DFT results

DD-PBE0 on HSE06 geometries gives a substitutional In impurity at the Sn site in tetragonal rutile SnO$_2$ (charge 0, spin 1/2, about Cs symmetry, nucleus: Sn with 6 O at 1.99 to 2.15 Å, 2.15 Å from the atom with the most spin) (remark: the isotropic part lacks core polarization) a ¹¹⁹Sn isotropic hyperfine parameter of 114 MHz and an anisotropic part (A∥ − a)/2 of the ¹¹⁹Sn hyperfine interaction of 4.51 MHz.